Calculated properties

G0W0@ωB97X-D3(BJ)//ωB97X-D3(BJ) run on gaseous HfFCl, name: chlorofluorohafnium (remark: not checked against measurements) finished: binding energy of occupied level 1 (counted from the highest, with levels of like energy grouped) = 7.8 eV, binding energy of occupied level 2 (counted from the highest, with levels of like energy grouped) = 12.4 eV, binding energy of occupied level 3 (counted from the highest, with levels of like energy grouped) = 13.2 eV, binding energy of occupied level 4 (counted from the highest, with levels of like energy grouped) = 15.2 eV, binding energy of occupied level 5 (counted from the highest, with levels of like energy grouped) = 15.9 eV, binding energy of occupied level 6 (counted from the highest, with levels of like energy grouped) = 24.7 eV
r2SCAN-D4//ωB97X-D3(BJ) run on gas-phase dissociative ionization e⁻ + InMe2(SMe) → InMe2 + SMe⁺ (rearranged) + 2 e⁻ (remark: not checked against measurements) finished: thermochemical threshold energy at 0 K = 10.98 eV
DFT-PBEsol run on zinc blende AlN co-doped with 8.33% Li and 16.7% Ti on the cation sites, stress-free, one quasi-random Al36Ti8Li4N48 cell (remark: not checked against measurements) finished: energy relative to the wurtzite phase = 96.1 meV per formula unit
r2SCAN molecular dynamics run on bare amorphous InGaZnO4 plus 1.7 HBr/nm², recoil ejection of Br from the surface, kick along the outward normal to the Br atom, which has 1 Br-Ga bond to the surface and lies 0.52 Å below the highest atom, 1.16 nm² cell at 0 K, one trajectory after a recoil of 4.917 eV (remark: a learned potential made the glass) finished: gain in potential energy (at 16.3 fs) = 0.74 eV, gain in potential energy (at 32.8 fs) = 1.64 eV, gain in potential energy (at 52.3 fs) = 2.42 eV, gain in potential energy (at 76.3 fs) = 3.12 eV, gain in potential energy (at 104.8 fs) = 3.57 eV, gain in potential energy (at 139.3 fs) = 3.81 eV
rev-vdW-DF2 run on reaction Ni(Me-amd)2* → Ni(Me-amd)* + Me-amd* on Al/Ni-terminated NiAl(110) precovered with 1.8 CH3CH(CH2)CH3 per nm², 1.64 nm² cell, Me-amd: N,N'-dimethylacetamidinate (remark: this method missed its lab check on clean surfaces' barriers; it binds differently on the clean surface) finished: energy of the transition state less that on the clean surface, both relative to the gas = 0.38 eV
r2SCAN + one-dimensional multiphonon theory with HSE06 coupling run on wurtzite AlN in P63mc, No. 186, O interstitial defect (O_i), net spin 1 μB at charge -1 and 0 μB at charge -2, in a metastable form at charge -1 (remark: one charge is never the lowest (negative U); from an extrapolated curve; other routes probably dominate; such values missed their lab check badly, and real capture can be far faster) finished: direct multiphonon capture cross-section at 300 K (hole capture at charge -2) = 1.4e-19 cm²
ωB97M-V/SMD//B3LYP-D4 run on aqueous oxidation of the Si-Si bond of SiH2-SiH2 in the ring SiH2(SiH2)4 (a cluster model of amorphous silicon) by peracetic acid, 3 further explicit waters, etchant at 1 mol/L, multistep oxidation (remark: this method missed its lab check) finished: Gibbs energy of the reactant complex relative to the separated reactants (25 °C) = 20.1 kJ/mol, Gibbs energy of the intermediate relative to the separated reactants (adduct, 25 °C) = 95.4 kJ/mol, Gibbs energy of the second transition state relative to the separated reactants (Si-O forms, Si-Si breaks, O-O breaks and H transfer, 25 °C) = 105.2 kJ/mol, Gibbs energy of the product complex relative to the separated reactants (25 °C) = -471.0 kJ/mol
DFT-r2SCAN run on ZrN in Fm-3m, No. 225, Os in solid solution, rich limits set by the pure elements or spontaneous vacancies, ignoring other compounds (remark: this method missed its lab check) finished: equilibrium activation energy of diffusion by N vacancies, from its most stable site (Zr-rich) = 3.19 eV, equilibrium activation energy of diffusion by N vacancies, from its most stable site (N-rich) = 8.72 eV
DFT-PBEsol run on Ge(100)-(2×1) with coadsorbed OH and H (one pair per dimer, all OH along one edge of the dimer row), band of the Ge-O stretch of OH bonded to Ge (2 modes per cell) at the reacting site after the step O-H* + HfCl4 → O-HfCl3* + HCl, 1.3 nm² cell (remark: the product may have lower forms) finished: harmonic wavenumber (intensity-weighted mean) = 635 cm-1
PBEsol on r2SCAN geometries run on initially bare Mo(110), then modified (added H: 3.6 per nm²), recoil ejection of MoH from the surface, kick along the outward normal to the group MoH as a whole with ligands that it shared with its neighbours, which has 10 Mo-Mo and 2 H-Mo bonds to the surface and whose Mo lies 1.07 Å below the highest atom, 0.84 nm² cell at 0 K (remark: the same calculation in r2SCAN missed its lab check on differences between elements' cohesive energies) finished: frozen-atom removal energy (to take neutral MoH far away with every atom frozen) = 10.09 eV
HSE06 ΔSCF on r2SCAN geometries run on a-InGaZnO (In:Ga:Zn = 2:2:1), hydroxyl's O at interstitial H (charge -1; with two electrons trapped on metals) (remark: a learned potential made the glass; some sites may ionize in a larger cell; some sites aren't minima in HSE06; some sites include a lasting rearrangement of the glass; most sites are probably less stable than at charge +1) finished: scatter (1σ) of the core-level O 1s binding-energy shift (over 33 sites) = 0.51 eV
ωB97M-V/SMD//B3LYP-D4 run on second transition state in the aqueous cleavage of the Si-N bond of Si(OSi(OH)3)(OH)2-NHSiH3 (a cluster model of nitride with silica on it) by HF with H3PO4, 3 further explicit waters, etchant at 1 mol/L, its parts already together, associative path; at this point: Si-N breaks finished: Si-N Wiberg bond order (bond to the leaving group) = 0.22, intrinsic atomic orbital charge on the central Si = 1.95 e, intrinsic atomic orbital charge on the leaving N = -0.98 e
RPBE//rev-vdW-DF2 run on NH2* → NH* + H* on Ru(10-15) precovered with 8.9 × 10¹⁴ NH cm⁻², 1.35 nm² cell (remark: the layer rearranges into a higher form than its reference, and a lower one may exist) finished: reverse activation barrier from the separately adsorbed products = 0.68 eV
DFT-r2SCAN run on a-InZnO (In:Zn = 1:1), Zn atom (bonded to 4 O; 2.49 Å from the defect) at interstitial H (charge +1; as a hydroxyl; nearest metals Zn at 2.5 Å, Zn at 2.5 Å, In at 2.7 Å, In at 3.0 Å and In at 3.0 Å) (remark: not checked against measurements; a learned potential made the glass; without the cell's charged background, about 0.2 eV higher per unit of positive charge; with the core hole its sign may differ) finished: initial-state Zn 1s binding-energy shift (relative to its element's mean in the defect-free film) = 0.07 eV, initial-state Zn 1s binding-energy shift (relative to the same atom without the defect) = 0.31 eV
DD-PBE0 run on F_O in amorphous In-Zn oxide (In:Zn = 1:3) (remark: a learned potential made the glass; not checked against measurements; some sites trap no further electrons; some of its traps are shallow in r2SCAN, and may ionise in a larger cell) finished: standard deviation over sites of the transition level (+1/-1) = 0.38 eV
RPBE//rev-vdW-DF2 run on adsorbed Si3H8 splitting into adsorbed SiH3SiH2 and adsorbed SiH3 on the Si-terminated (10-12) facet of NbSi2, precovered with 7.8 CH3 nm⁻², 1.53 nm² cell (remark: the saddle has no imaginary mode on a rigid slab; the surface itself rearranges; the layer rearranges into a higher form than its reference, and a lower one may exist; may include a further rebuilding of the surface; it binds differently on the clean surface; the clean surface's value is doubtful; further bonds break past the saddle) finished: energy of the transition state less that on the clean surface, both relative to the gas = 2.39 eV
r2SCAN ΔSCF on r2SCAN+rVV10 geometries run on (101)-oriented α-cristobalite SiO2 with a single-silanol surface concentration of 4.9 × 10¹⁴ cm⁻², O atom (in C4H12NO3Si; bonded to O and Si) of the adsorbed product of the step O-SiMe2(NMe2)* + O3 → O-SiMe(NMe2)(OOOMe)* (earlier: SiMe2(NMe2)2 binds at O-H and loses NMe2 as HNMe2), coverage 0.61 per nm² (remark: its lab check passed, but had no case like this; the product may have lower forms) finished: initial-state part of the O 1s shift (relative to the substrate's own line) = 0.62 eV
HISS run on a W vacancy near the interface of amorphous HfO2 on monolayer WS2, 3.1 Å into the monolayer WS2 from interface 2, at a site bonded to 6 S (remark: one site in one model; includes a wider rearrangement of the stack; the carrier is trapped on other atoms nearby; not converged with the cell's size; the same calculation in HSE06 missed its lab check) finished: effective correlation energy U (charge +2) = 0.18 eV
DFT-HSE06 run on luzonite Ga3AlAs4 in P-43m, interstitial Si, an ordered alloy (remark: a charge may not be stable; a lower state may be missing; a further charge may be stable; this method missed its lab check) finished: lowest stable charge = -2 e
LAK on r2SCAN geometries run on a-GaZnO (Ga:Zn = 2:1), Ga atom (neighbours O at 1.83, 1.85 and 1.95 Å; H at 1.52 Å; nearest metal Ga at 2.72 Å; 1.52 Å from the defect) at an O vacancy holding one H (charge -1; as H on metal; the missing O was bonded to 3 Ga; nearest metals Ga at 1.6 Å, Ga at 1.7 Å, Ga at 2.2 Å, Zn at 3.3 Å and Ga at 3.5 Å) (remark: such values missed their lab check; a learned potential made the glass; metals trap two of the electrons) finished: quadrupole coupling C_Q of ⁷¹Ga = -34.1 MHz, field-gradient asymmetry η = 0.81
HSE06 on r2SCAN geometries run on hydroxylated m-ZrO2(001), 7.5 OH nm⁻² in bridging sites, recoil ejection of H from the surface, kick along the outward normal to the H atom, which has 1 H-O bond to the surface and is outermost, 1.07 nm² cell at 0 K (remark: not checked against measurements) finished: frozen-atom removal energy (to take neutral H far away with every atom frozen) = 5.18 eV
HISS + one-dimensional multiphonon theory with HSE06 coupling run on wurtzite ZnO in P63mc, No. 186, P at the O position (P_O), net spin 1 μB at charge +6 and 0 μB at charge +5 (remark: it has rearranged away from the named sites; the same atoms are lower as another defect; an unsure charge correction; from an extrapolated curve; other routes probably dominate; such values missed their lab check badly, and real capture can be far faster) finished: direct multiphonon capture cross-section at 300 K (electron capture at charge +6) = 7.9e-24 cm²
r2SCAN+rVV10 run on amorphous SiOC (9 at.% C, no H, modeled as Si42C10O64), reaction Si-O + CH3OH → Si-OCH3 + H-O of one molecule with one Si-O bond, at one 1.67 Å bond picked for a low transition state, with the attacked Si bonded to 4 O, and the leaving O to 2 Si at an angle of 133° to the bond, with the molecule beside it, before it reacts (remark: the glass is a bond-switching model; other bonds change too) finished: Bader charge of the attacked Si = 3.26 e, Bader charge of the leaving O = -1.62 e, Bader charge of the molecule's O = -1.24 e, Bader charge of the transferred H = 0.65 e
r2SCAN+rVV10//rev-vdW-DF2 run on the reaction Ir(CH2CHCHCH2)(Cp)* → Ir(Cp)* + CH2CHCHCH2* on Ir(211) precovered with 7.7 NH per nm², 1.82 nm² cell (remark: the same calculation in rev-vdW-DF2 missed its lab check on clean surfaces' barriers; the barrier may be too high, as the path starts above the reactants' lowest state) finished: activation barrier from the adsorbed reactant = 0.26 eV, energy of the transition state less that on the clean surface, both relative to the gas = 2.72 eV